{"compound": "Cu2 Ni1 Sn4", "space_group": "#166", "method": "HSE06 hybrid DFT", "DOS near EF (about ±0.2 eV) [states/eV per atom]": 0.317}
{"compound": "TiTaMoIr", "space_group": "F-43m", "system": "(110) surface, 6.6 Å film", "method": "r2SCAN meta-GGA", "average nearest-neighbor distance [Å]": 2.662, "z_max − z_min of the slab's atomic positions [Å]": 4.451, "shortest interatomic distance [Å]": 2.607}
{"compound": "Bi1 Pd12 Y3", "space_group": "#123", "method": "HSE06 hybrid DFT", "DOS near EF (about ±0.4 eV) [states/eV per atom]": 0.231}
{"compound": "ordered Mg0.4Zn0.6S0.2Se0.8 (11-20) surface", "space_group": "#160", "system": "slab thickness = 4.0 Å", "method": "HISS", "valence band maximum below the vacuum level [eV]": 6.86}
{"compound": "Cu1 Rh2 W1 (100) surface", "space_group": "#139", "system": "slab thickness = 3.9 Å", "method": "WC", "remark": "doubtful: it includes the strain energy of another functional's geometry", "surface energy σ [J/m²]": 2.87}
{"compound": "Sc2VC2", "space_group": "C2/c", "system": "(010) surface, 19.3 Å film", "method": "r2SCAN meta-GGA", "average nearest-neighbor distance [Å]": 2.086, "z_max − z_min of the slab's atomic positions [Å]": 19.09, "shortest interatomic distance [Å]": 1.938}
{"compound": "ordered KTa0.75Nb0.25O3", "space_group": "#166", "system": "K-site Sr (Sr_K) (site 1 of 2), on 1 of 8 sublattice sites", "method": "HSE06 hybrid DFT", "substitutional energy [eV]": -1.99}
{"compound": "Cl2 Li1", "space_group": "#2", "system": "Li-site Mg (Mg_Li), on 1 of 8 sublattice sites", "method": "DFT (PBEsol)", "M_tot per cell [Bohr magnetons]": 1, "maximum spin magnetic moment on a single atom [Bohr magnetons]": 0.401}
{"compound": "La2Cu2GeSn", "space_group": "P-6m2", "system": "As substituting for Ge, 1 in 4", "method": "DFT (PBEsol)", "DOS near EF (about ±0.4 eV) [states/eV per atom]": 0.582}
{"compound": "Al15 Ca2 Cu8 Pb1", "space_group": "#5", "method": "DFT-LDA", "DOS near EF (about ±0.4 eV) [states/eV per atom]": 0.260}
{"compound": "SrMgCu2Ga2", "space_group": "C2/m", "system": "Zn substituting for Mg, 1 in 4", "method": "SevenNet-0 (machine-learned potential)", "substitutional energy [eV]": 0.18}
{"compound": "Mo1 O2 Rb2 S2", "space_group": "#15", "system": "Mo-site Nb (Nb_Mo), on 1 of 4 sublattice sites", "method": "SCAN0", "calculated electronic gap between occupied and empty levels [eV]": 2.505, "M_tot per cell [Bohr magnetons]": 1, "maximum spin magnetic moment on a single atom [Bohr magnetons]": 0.334}
{"compound": "N4 Y3 Zr2", "space_group": "#164", "method": "r2SCAN+SOC", "DOS near EF (about ±0.4 eV) [states/eV per atom]": 0.381}
{"compound": "Co1 Ni3 Pt4", "space_group": "#1", "method": "r2SCAN meta-GGA", "E_f [eV/atom]": -0.11}
{"compound": "PtNb2Se6", "space_group": "C2/m", "system": "neutral Se vacancy (site 1 of 3), 27-atom cell", "method": "r2SCAN meta-GGA", "DOS near EF (about ±0.4 eV) [states/eV per atom]": 0.296}
{"compound": "Ag3 Cs1 F6", "space_group": "#1", "system": "neutral Ag interstitial (Ag_i), simulation box of 30 atoms", "method": "HISS", "M_tot per cell [Bohr magnetons]": 1, "maximum spin magnetic moment on a single atom [Bohr magnetons]": 0.687}
{"compound": "Au2 Ta3", "space_group": "#139", "system": "neutral missing Au atom (v_Au), simulation box of 25 atoms", "method": "r2SCAN+SOC", "DOS near EF (about ±0.4 eV) [states/eV per atom]": 0.590}
{"compound": "Ba1 Cu2 O2", "space_group": "#141", "method": "WC", "remark": "doubtful: it includes the strain energy of another functional's geometry", "E_f [eV/atom]": -1.34}
{"compound": "Ti6CoCu", "space_group": "I4/mmm", "system": "(100) surface, 6.3 Å film", "method": "DFT-LDA", "remark": "doubtful: it includes the strain energy of another functional's geometry", "surface energy σ [J/m²]": 2.23}
{"compound": "ordered WS0.5Se0.5Te", "space_group": "#156", "method": "r2SCAN+rVV10", "lattice parameter a [Å]": 3.379, "unit cell dimension c [Å]": 13.57}
{"compound": "Cu2 Hg1 S4 Si1 (100) surface", "space_group": "#121", "system": "slab thickness = 13.5 Å", "method": "DFT (PBEsol)", "surface energy σ [J/m²]": 0.75}
{"compound": "ordered Zr0.5Ti2.5Fe2Cu", "space_group": "#139", "method": "r2SCAN meta-GGA", "atomic volume [Å3/atom]": 13.7}
{"compound": "iridium(III) bromide", "space_group": "#12", "method": "HSE06 hybrid DFT", "direction-averaged hole mass mh (harmonic mean) [m_e]": 1.248}
{"compound": "Au1 Ge2 La1 Pd1", "space_group": "#129", "method": "vdW-DF-cx", "remark": "doubtful: it includes the strain energy of another functional's geometry", "E_f [eV/atom]": -0.75}